hexagonal CaMg3 (space group No. 194) by LDA -> D(E) averaged from about 0.2 eV below to about 0.2 eV above EF 0.641 states/eV per atom